Simulation summary

| compound | symmetry | system | method | remark | κ_lat at 300 K with the defects modeled as pure mass disorder [W m⁻¹ K⁻¹] | lattice thermal conductivity at 300 K with defect scattering from force-constant changes only [W m⁻¹ K⁻¹] |
|---|---|---|---|---|---|---|
| 4H-SiC | P63mc, hexagonal | copper substituting for silicon, 4H structure, hexagonal Si lattice site, charge-neutral, spin moment 3 μB per defect, 1×10²⁰ defects per cm³, orientation-averaged | PBEsol (partly with r2SCAN force constants) + T-matrix and Boltzmann transport | the same calculation in r2SCAN missed its lab check; leaves out scattering by the defect's spin or reorientation; from a small supercell, whose images affect the defect strongly | 247 | 269 |